Simulation summary

| Crystal | Symmetry | System | Theory | Remark | Result | measured |
|---|---|---|---|---|---|---|
| Na$_7$SbO$_6$ | R3 | - | PBEsol | - | ΔH$_f$ -1.4 eV/atom | - |
| RbKH$_2$I$_4$ | I222 | - | HISS | doubtful | electron band mass 0.31 m_0 | - |
| Ta | Im$\bar{3}$m | uniaxially strained by +1% along [001] | PBEsol | - | phonon resistivity ρ$_{ph}$ perpendicular to c at T = 300 K 12.61 micro-ohm cm; phonon-limited resistivity along the c axis at 300 K 12.97 micro-ohm cm; electron-phonon interaction constant lambda 0.954; electronic mean free path ℓ at 300 K 3.615 nm | unstrained Ta (Im-3m): resistivity = 12.45 μΩ cm (293 K), resistivity = 13.5 μΩ cm (bulk), electron–phonon coupling constant = 0.65 |
| Mg$_2$ScPd$_3$ | P4/mmm | under uniaxial strain of +3% in the [110] direction, other dimensions fixed | r²SCAN+SOC | - | near-Fermi-level density of states (DOS, window half-width ≈ 0.2 eV) 0.444 states/eV per atom; strain energy 8.052 meV per atom; σ$_{uniaxial}$ (tensile > 0) 4.976 GPa | - |